Calculated properties

The initial uptake of MoOCl4 with no inhibitor on bare NiSi(010), in the setting Pnma, whose b is the shortest axis versus amorphous SiO2 with 4.1 OH per nm² (precursor at 10 Pa) was studied in transition-state theory on rev-vdW-DF2//r2SCAN+rVV10 (no better than guessing on published processes) (remark: this method missed its lab check on sticking probabilities; first steps on ideal surfaces, not a film's selectivity; one patch of a glass that a learned potential made; the slab has a lower form; this approach missed its lab check on selectivity; uptake on NiSi(010) may be too high), where its decimal log of the ratio of uptake rates on NiSi(010) and on SiO₂ at 250 °C equals 2.3, its decimal log of the ratio of uptake rates on NiSi(010) and on SiO₂ at 400 °C equals 2.9 and its decimal log of the ratio of uptake rates on NiSi(010) and on SiO₂ at 550 °C equals 3.2.